Calculated properties

Task: estimate the DFT-LDA result for N_{S} in PtSnSSe3 (P3m1) (1 of 4 replaced).
Answer: DOS near EF (about ±0.4 eV) 0.189 states/eV per atom